Q: What does DFT-r2SCAN give for a neutral Co-on-Ti antisite (11-fold site) in titanium cobalt sulfide Ti₆CoS₂ (P31m) (27-atom supercell, referenced to the pure elements)?
A: The formation energy is 1.86 eV.

Q: What does DFT-HSE06 give for the (001) surface plane of molybdenum cobalt germanide MoCoGe (Pnma) (t_film = 13.9 Å)?
A: The work function is 4.44 eV.

Experimentally, MoTe2 (phase not stated) has an optical gap of 1.1 eV (monolayer, approximate optical transition energy).
Task: estimate the LDA (VWN) result for an isolated sheet of MoTe₂ (molybdenum ditelluride) (P6̄m2) (N = 4 layers).
Answer: calculated band gap 0.92 eV

Q: What does AM05 give for Hf₆Fe₅Ni intermetallic (Immm)?
A: The density of states within about 0.4 eV of the Fermi level is 0.712 states/eV per atom.

Task: estimate the PET-OMat-S (machine-learned potential) result for As substituting for Si (site 2 of 4) in SnSi2 (P2/m) (1 in 16).
Answer: substitution energy 0.06 eV

Q: What does HSE12s give for a neutral Cl vacancy defect in a sheet of LaH₂Cl (72-atom supercell) (remark: doubtful)?
A: The ionization energy is 4.55 eV.

When RuP4 (P21/c) is measured, the band gap is 0.38 eV (r, CdP4 type, powder, 300 to 500 K, thermal gap, twice the resistivity activation energy, resistivity vs temperature).
Task: estimate the DFT-HSE06 result for alpha-ruthenium tetraphosphide.
Answer: calculated widest gap near the Fermi level 1.513 eV and calculated gap between filled and empty levels 1.513 eV

Q: What does DFT-r2SCAN give for BaCa₃Pd intermetallic (Pm3̄m)?
A: The lattice constant a is 5.795 Å.

Q: What does DFT-HSE06 give for Y₈Cu₅AuZn₂ intermetallic (I4/mmm) (remark: doubtful: it includes the strain energy of another functional's geometry)?
A: The energy of mixing from Y4Au3Zn and Y4Cu3Zn in the P4/mmm structure is -1.239 meV/atom.

Q: What does HSE12s give for the (110) surface plane of Hf₂Pt₃Pd intermetallic (P4mm) (t_film = 7.2 Å)?
A: The work function is 4.38 eV.

Measurements on PtSe2 (1T, P-3m1) find a band gap of 0.62 eV (film, bilayer, scanning tunneling spectroscopy).
Q: What does rMS-RPBEl give for PtSe2 (Pa-3)?
A: The calculated band gap is 0.00 eV.

Task: estimate the rVV10 result for TaMoS₂Te₂ (Pm) (remark: without LO-TO splitting).
Answer: highest zone-center phonon frequency 337 cm-1

Task: estimate the DFT-PBEsol result for Sc₂MnRh₃ intermetallic (Cmmm).
Answer: lowest optical phonon at the zone centre (negative if imaginary) 108.6 cm⁻¹

Q: What does DFT-HSE06 give for V₂CrMn intermetallic (Fm3̄m)?
A: The calculated band gap is 0.00 eV.

Task: estimate the MACE-MPA-0 (machine-learned potential) result for As at the Se position in Mg₄SeTe₃ (R3m) (1-in-4 replacement).
Answer: substitution energy 1.49 eV

Q: What does DFT (LDA) give for Ga4PSb3 (P-43m)?
A: The volume is 25.8 Å³/atom.

Task: estimate the DFT-r2SCAN result for Mn at the Fe position (site 3 of 4) in iron silicide Fe₁₃Si₃ (Pm3̄m) (1-in-26 replacement).
Answer: density of states within about 0.4 eV of the Fermi level 0.709 states/eV per atom, spin polarisation near the Fermi level -43.40 %, net spin moment of the cell 62.91 μB and largest spin moment on one atom 2.819 μB

Q: What does DFT-PBEsol give for Pb₃SnTeSSe₂ (C2/m)?
A: The formation energy is -0.45 eV/atom.

Q: What does MACE-MPA-0 (machine-learned potential) give for a neutral Al vacancy (5-fold site) in Sr2ZnGa4Al3 (P-4m2) (30-atom cell, from the pure elements)?
A: The formation energy is 0.64 eV.

Task: estimate the optB88-vdW result for a neutral B vacancy defect (site 3 of 5) in Ga₂B₅N₆As (Cm) (42-atom supercell, referenced to the pure elements) (remark: doubtful: it includes the strain energy of another functional's geometry).
Answer: formation energy 2.80 eV

Q: What does DFT-HSE06 give for YInSn intermetallic (P3m1) (remark: doubtful: it includes the strain energy of another functional's geometry)?
A: The formation energy is -0.48 eV/atom.

Task: estimate the DFT-PBEsol result for pyrite-type ruthenium(IV) oxide.
Answer: density of states within about 0.4 eV of the Fermi level 0.542 states/eV per atom

Q: What does BEEF-vdW give for Sc₇TaAg₄Zn₄ intermetallic (I4/mmm) (close dopant pair)?
A: The density of states within about 0.4 eV of the Fermi level is 0.952 states/eV per atom.

Q: What does DFT-PBEsol give for CaCu₃Si₃GeO₁₂ (R3̄)?
A: The shear modulus (Hill average) is 159.1 GPa, the Young's modulus (Hill average) is 393.8 GPa, the highest zone-centre vibration of the computed cell is 756.0 cm⁻¹, the largest spin moment on one atom is 0.621 μB, the energy of mixing from CaCu3Ge4O12 and CaCu3Si4O12 in the Im-3 structure is 6.248 meV/atom and the Poisson's ratio (Hill average) is 0.238.